DFT results

- orthorhombic Pd8Sn2Sb (Immm): r2SCAN meta-GGA E_f -0.45 eV atom⁻¹
- triclinic Li2Sr8B20O36(B2O5)(OH)2 (P-1): r2SCAN shifted to the HSE06 gap direct absorption onset at α = 1 μm⁻¹ 7.17 eV, theoretical absorption onset energy minus bandgap 1.07 eV, direct absorption onset at α = 10 μm⁻¹ 8.39 eV, α_direct at λ = 589 nm 0.00 per μm, ideal solar conversion efficiency of a 0.5 micron thick PV cell without phonon-assisted absorption 0.0 %
- tetragonal Sc2IrIn8 (P4/mmm): r2SCAN meta-GGA Sc 3d partial density of states at the Fermi level per eV per Sc atom 0.60, Ir 5d partial density of states at the Fermi level per eV per Ir atom 0.37, In 5s partial density of states at the Fermi level per eV per In atom 0.078, In 5p partial density of states at the Fermi level per eV per In atom 0.21
- tetragonal Rh9IrZn2 (P4/mmm): r2SCAN meta-GGA hyperbolic bandwidth 0.00 eV, average interband ε₂ between 800 and 2500 nm 94